Ni4Co4CN in P4/mmm, tetragonal | MACE-MPA-0 (machine-learned potential) (remark: without LO-TO splitting) | highest optical phonon frequency at Γ 586 1/cm
ordered In0.5Al0.5N in R-3m, rhombohedral | GGA-PBEsol (remark: without LO-TO splitting) | highest optical phonon frequency at Γ 607 1/cm
Hg2Zn5S6Te in R3m, rhombohedral | SevenNet-l3i5 (machine-learned potential) (remark: without LO-TO splitting) | highest optical phonon frequency at Γ 322 1/cm
Sn3Zn2S5 in I4/mmm, tetragonal | SevenNet-l3i5 (machine-learned potential) (remark: without LO-TO splitting) | highest optical phonon frequency at Γ 269 1/cm